First-principles data

* MoNi4 (I4/m, #87): r2SCAN stiffness matrix element C16 -42.3 GPa
* Ca5Ge3 (I4/mcm, #140): r2SCAN stiffness matrix element C11 87.2 GPa, stiffness matrix element C12 24.6 GPa, stiffness matrix element C13 23.7 GPa, stiffness matrix element C33 60.1 GPa, stiffness matrix element C44 28.6 GPa, stiffness matrix element C66 46.3 GPa
* La5ScIn6 (Immm, #71): r2SCAN stiffness matrix element C11 88.8 GPa, stiffness matrix element C12 46.1 GPa, stiffness matrix element C13 17.6 GPa, stiffness matrix element C22 74.4 GPa, stiffness matrix element C23 44.4 GPa, stiffness matrix element C33 99.5 GPa
* Ba3Gd4O9 (R3, #146): r2SCAN stiffness matrix element C11 178 GPa, stiffness matrix element C12 86.5 GPa, stiffness matrix element C13 58.5 GPa, stiffness matrix element C33 184 GPa, stiffness matrix element C44 34.2 GPa, stiffness matrix element C14 -1.9 GPa